Simulation summary

oxygen on the (111) face of palladium subjected to -3% strain; PET-MAD (a learned potential); O adsorption energy at 1/4 ML: -2.05 eV; O adsorption energy from 1/4 to 1/2 ML: -1.26 eV; O adsorption energy from 1/2 to 1 ML: 0.266 eV; upright O vibration at 1/4 ML: 489 cm⁻¹
oxygen on Co(0001); BEEF-vdW (VASP, free layers: 2, k points: 12, layers: 4); O adsorption energy at 1/4 ML: -2.44 eV; change in work function at 1/4 ML: 0.80 eV
oxygen on Pt(111) at +5% strain; PET-MAD (a learned potential); O adsorption energy at 1/4 ML: -2.49 eV; O adsorption energy from 1/4 to 1/2 ML: -1.92 eV; O adsorption energy from 1/2 to 1 ML: -1.02 eV; upright O vibration at 1/4 ML: 377 cm⁻¹
atomic oxygen on a Re monolayer on Ir/Re(0001) at a strain of +6.5%; PET-MAD (a learned potential); O adsorption energy at 1/4 ML: -5.24 eV; O adsorption energy from 1/4 to 1/2 ML: -5.02 eV; O adsorption energy from 1/2 to 1 ML: -3.39 eV; upright O vibration at 1/4 ML: 411 cm⁻¹
oxygen on a monolayer of Re on Pd on Cu(111) at +4.2% strain; PET-MAD (a learned potential); O adsorption energy at 1/4 ML: -4.25 eV; O adsorption energy from 1/4 to 1/2 ML: -4.06 eV; O adsorption energy from 1/2 to 1 ML: -3.74 eV; upright O vibration at 1/4 ML: 569 cm⁻¹
oxygen on the (110) face of iron subjected to +2% strain; the mean of r²SCAN and BEEF-vdW; O adsorption energy at 1/4 ML: -3.45 eV; O adsorption energy from 1/4 to 1/2 ML: -2.37 eV; O adsorption energy from 1/2 to 1 ML: -1.43 eV; change in work function at 1/4 ML: 0.56 eV; upright O vibration at 1/4 ML: 465 cm⁻¹; energy of swapping the top two layers under oxygen: 0.00 eV/atom
oxygen on Ag(111) at +1% strain; r²SCAN (our DFT code); O adsorption energy at 1/4 ML: -0.478 eV; O adsorption energy from 1/4 to 1/2 ML: 0.499 eV; O adsorption energy from 1/2 to 1 ML: 1.51 eV; change in work function at 1/4 ML: 1.17 eV; upright O vibration at 1/4 ML: 373 cm⁻¹
oxygen adsorbed on a single atomic layer of platinum on gold (111) subjected to +2% strain; the mean of r²SCAN and BEEF-vdW; O adsorption energy at 1/4 ML: -1.73 eV; O adsorption energy from 1/4 to 1/2 ML: -1.19 eV; O adsorption energy from 1/2 to 1 ML: 0.0966 eV; upright O vibration at 1/4 ML: 348 cm⁻¹; energy of swapping the top two layers under oxygen: 0.40 eV/atom
oxygen on the (111) face of iridium subjected to +1.3% strain; the mean of r²SCAN and BEEF-vdW; O adsorption energy at 1/4 ML: -1.68 eV; O adsorption energy from 1/4 to 1/2 ML: -1.37 eV; O adsorption energy from 1/2 to 1 ML: -0.546 eV; change in work function at 1/4 ML: 0.16 eV; upright O vibration at 1/4 ML: 466 cm⁻¹; energy of swapping the top two layers under oxygen: 0.00 eV/atom
oxygen on Sc(0001); r²SCAN (our DFT code, four layers); O adsorption energy at 1/4 ML: -6.84 eV; change in work function at 1/4 ML: -0.037 eV; upright O vibration at 1/4 ML: 285 cm⁻¹
O adlayer on a monolayer Re film on the Pd(111) substrate; r²SCAN (VASP, four layers); O adsorption energy at 1/4 ML: -3.74 eV; O adsorption energy from 1/4 to 1/2 ML: -3.51 eV; O adsorption energy from 1/2 to 1 ML: -3.16 eV; change in work function at 1/4 ML: -0.26 eV; upright O vibration at 1/4 ML: 506 cm⁻¹
oxygen on the (111) face of aluminum subjected to -3% strain; r²SCAN (VASP, four layers); O adsorption energy at 1/4 ML: -4.52 eV; O adsorption energy from 1/4 to 1/2 ML: -4.66 eV; O adsorption energy from 1/2 to 1 ML: -5.08 eV; upright O vibration at 1/4 ML: 410 cm⁻¹
O/Os/Ir/Os(0001); PET-MAD (a learned potential); O adsorption energy at 1/4 ML: -3.80 eV; O adsorption energy from 1/4 to 1/2 ML: -3.14 eV; O adsorption energy from 1/2 to 1 ML: -2.64 eV; upright O vibration at 1/4 ML: 502 cm⁻¹
oxygen adsorbed on a single atomic layer of iridium on palladium (111) subjected to -3% strain; PET-MAD (a learned potential); O adsorption energy at 1/4 ML: -3.50 eV; O adsorption energy from 1/4 to 1/2 ML: -2.72 eV; O adsorption energy from 1/2 to 1 ML: -0.95 eV; upright O vibration at 1/4 ML: 553 cm⁻¹
O/Ta/Nb/Ta(110); BEEF-vdW (Quantum ESPRESSO, free layers: 2, layers: 4, spin orbit: False); O adsorption energy at 1/4 ML: -4.91 eV; change in work function at 1/4 ML: -0.25 eV
oxygen on the (111) face of copper subjected to +9% strain; PET-MAD (a learned potential); O adsorption energy at 1/4 ML: -3.11 eV; O adsorption energy from 1/4 to 1/2 ML: -2.15 eV; O adsorption energy from 1/2 to 1 ML: -0.523 eV; upright O vibration at 1/4 ML: 344 cm⁻¹
atomic oxygen on a Fe monolayer on Ni/Fe(110) at a strain of -3%; r²SCAN (VASP); O adsorption energy at 1/4 ML: -3.45 eV; O adsorption energy from 1/4 to 1/2 ML: -1.90 eV; O adsorption energy from 1/2 to 1 ML: -1.05 eV; change in work function at 1/4 ML: 0.39 eV; upright O vibration at 1/4 ML: 490 cm⁻¹
oxygen adsorbed on a single atomic layer of ruthenium on iridium (111) subjected to +2% strain; PET-MAD (a learned potential); O adsorption energy at 1/4 ML: -3.92 eV; O adsorption energy from 1/4 to 1/2 ML: -3.50 eV; O adsorption energy from 1/2 to 1 ML: -2.57 eV; upright O vibration at 1/4 ML: 503 cm⁻¹
chemisorbed O on 1 ML of Al on Cu-covered Re(0001); PET-MAD (a learned potential); O adsorption energy at 1/4 ML: -5.21 eV; O adsorption energy from 1/4 to 1/2 ML: -5.29 eV; O adsorption energy from 1/2 to 1 ML: -6.08 eV; upright O vibration at 1/4 ML: 403 cm⁻¹
oxygen adsorbed on a single atomic layer of zinc on iridium (111) subjected to +3% strain; PET-MAD (a learned potential); O adsorption energy at 1/4 ML: -3.61 eV; O adsorption energy from 1/4 to 1/2 ML: -3.16 eV; O adsorption energy from 1/2 to 1 ML: -0.935 eV; upright O vibration at 1/4 ML: 407 cm⁻¹
oxygen on Ta(110); the mean of r²SCAN and BEEF-vdW; O adsorption energy at 1/4 ML: -5.02 eV; O adsorption energy from 1/4 to 1/2 ML: -4.86 eV; O adsorption energy from 1/2 to 1 ML: -4.05 eV; change in work function at 1/4 ML: -0.35 eV; upright O vibration at 1/4 ML: 477 cm⁻¹; energy of swapping the top two layers under oxygen: 0.00 eV/atom
oxygen on -3%-strained Re_ML/Ni/Pd(111); r²SCAN (our DFT code, k points: 12); O adsorption energy at 1/4 ML: -3.48 eV; O adsorption energy from 1/4 to 1/2 ML: -3.40 eV; O adsorption energy from 1/2 to 1 ML: -3.11 eV; upright O vibration at 1/4 ML: 551 cm⁻¹
oxygen on +2%-strained Li_ML/Au/Ag(111); PET-MAD (a learned potential); O adsorption energy at 1/4 ML: -4.68 eV; O adsorption energy from 1/4 to 1/2 ML: -3.17 eV; O adsorption energy from 1/2 to 1 ML: -1.90 eV; upright O vibration at 1/4 ML: 320 cm⁻¹
O-covered Pt monolayer on Pt/Nb(110) under a strain of +2%; BEEF-vdW (Quantum ESPRESSO, free layers: 2, layers: 4); O adsorption energy at 1/4 ML: -1.69 eV; O adsorption energy from 1/4 to 1/2 ML: -0.969 eV; O adsorption energy from 1/2 to 1 ML: 0.0249 eV
O/V(110) adsorption system; HSE06 (our DFT code); O adsorption energy at 1/4 ML: -5.72 eV; O adsorption energy from 1/4 to 1/2 ML: -4.64 eV; O adsorption energy from 1/2 to 1 ML: -3.51 eV; change in work function at 1/4 ML: -0.40 eV
oxygen on Rh(111); the mean of r²SCAN and BEEF-vdW; O adsorption energy at 1/4 ML: -1.93 eV; O adsorption energy from 1/4 to 1/2 ML: -1.57 eV; O adsorption energy from 1/2 to 1 ML: -0.656 eV; change in work function at 1/4 ML: 0.63 eV; upright O vibration at 1/4 ML: 468 cm⁻¹; energy of swapping the top two layers under oxygen: 0.00 eV/atom
oxygen on the (0001) face of hafnium subjected to -2% strain; BEEF-vdW (VASP); O adsorption energy at 1/4 ML: -5.76 eV; O adsorption energy from 1/4 to 1/2 ML: -5.62 eV; change in work function at 1/4 ML: -0.12 eV; upright O vibration at 1/4 ML: 429 cm⁻¹
oxygen adsorbed on a single atomic layer of lithium on thorium (111) subjected to -4% strain; PET-MAD (a learned potential); O adsorption energy at 1/4 ML: -6.03 eV; O adsorption energy from 1/4 to 1/2 ML: -6.17 eV; O adsorption energy from 1/2 to 1 ML: -6.18 eV; upright O vibration at 1/4 ML: 445 cm⁻¹
oxygen on a monolayer of Pt on Ag on Au(111); RPA (GPAW); O adsorption energy at 1/4 ML: -1.57 eV; O adsorption energy from 1/4 to 1/2 ML: -0.802 eV; O adsorption energy from 1/2 to 1 ML: 0.475 eV
oxygen on a monolayer of Re on Pt on Au(111) at +3% strain; the mean of r²SCAN and BEEF-vdW; O adsorption energy at 1/4 ML: -4.08 eV; O adsorption energy from 1/4 to 1/2 ML: -3.93 eV; O adsorption energy from 1/2 to 1 ML: -3.33 eV; upright O vibration at 1/4 ML: 406 cm⁻¹; energy of swapping the top two layers under oxygen: 0.96 eV/atom
O adlayer on a monolayer V film on the Ir(111) substrate; r²SCAN (our DFT code, free layers: 2, layers: 4); O adsorption energy at 1/4 ML: -6.05 eV; O adsorption energy from 1/4 to 1/2 ML: -5.40 eV; O adsorption energy from 1/2 to 1 ML: -4.22 eV; change in work function at 1/4 ML: -0.33 eV; upright O vibration at 1/4 ML: 527 cm⁻¹
oxygen on -2%-strained Re_ML/Pt/Pd(111); r²SCAN (our DFT code, four layers); O adsorption energy at 1/4 ML: -3.48 eV; change in work function at 1/4 ML: -0.17 eV